Simulation summary

Crystal, Symmetry, Case, Theory, Remark, Effective mass of electrons [m_0]
Pb3CdSSe3, No. 44, -, DFT-r2SCAN, -, 0.42
K2AgAuTe2, No. 12, -, DFT-r2SCAN, -, 0.37
CsIF2, R-3m, -, DFT-PBEsol, -, 0.87
AgCNSe, No. 58, (010)-plane biaxial strain: +1.2%, DFT-r2SCAN, -, 0.49
MgIn2Se2Te2, No. 5, (001)-plane biaxial strain: -2.4%, DFT-PBEsol, -, 0.13
C6H8N2O4S, No. 11, -, r²SCAN+D3(BJ), doubtful, 3.11
PbFI, -, 2D slab, DFT-PBEsol, -, 0.29
TiPdPb, No. 216, -, DFT-r2SCAN, -, 0.92
Na2PtS2, Immm, -0.8% uniaxial strain along [010], optPBE-vdW, doubtful, 0.42
NaLiPb2S3, No. 8, -, DFT-r2SCAN, -, 0.40
MgSn2Se2Te, No. 42, -, OFR2, doubtful, 0.19
BiSbSeTe2, R3m, -, vdW-DF-cx, doubtful: the gap is so narrow that the bands may be inverted, 0.18
CsY2TlTe4, No. 187, -, SG4, -, 0.47
Cs2SnPbSe6, No. 1, (001)-plane biaxial strain: +2%, DFT-PBEsol, -, 0.47
Au2CdSnS4, No. 31, -, DFT-r2SCAN, -, 0.45
ordered Mg0.5Zn0.5O, No. 8, (001)-plane biaxial strain: +0.8%, DFT-PBEsol, -, 0.26
LiAg2Cl3, No. 63, -, DFT (LDA), -, 0.32
SrMg2Te3, P-3m1, -, WC, -, 0.27
Ge3STe2, No. 8, -, N12, -, 0.20
CTe2, No. 136, external pressure of 1.5 GPa, r²SCAN+D3(BJ), -, 0.51
ZrSn2S6, No. 148, -, r²SCAN+rVV10+SOC, -, 0.52
C28H14O6, No. 14, external pressure of 4 GPa, DFT-r2SCAN, -, 1.81
Ba2GaNbO6, P4/mmm, -, r²SCAN+D3(BJ)-ATM, doubtful, 0.45
Pb3O4, Pbam, "+1% biaxial strain in the (001) plane, other dimensions held", DFT-PBEsol, -, 0.57
CsGeS3, No. 2, -, DFT-r2SCAN, doubtful, 0.85
C3H5N9, P-1, "+2% biaxial strain in the (001) plane, other dimensions held", DFT-r2SCAN, -, 2.56
C5N4, No. 161, external pressure of 3 GPa, r²SCAN+D3(BJ), -, 1.62
Ag3LaGa2O6, No. 12, [100] axis strained uniaxially by -2%, DFT-PBEsol, -, 0.40
Cs3Au2I, C2/c, -, DFT-PBEsol, -, 0.85
C6H16Al2Cl4N2, No. 2, external pressure of 1 GPa, HSE06+D3(BJ), -, 0.90
ordered K2LiAl0.5Ga0.5P2, No. 23, external pressure of 4 GPa, DFT-HSE06, doubtful, 0.73
C8H2F4S4, No. 12, external pressure of 4.5 GPa, r²SCAN+D4, -, 1.84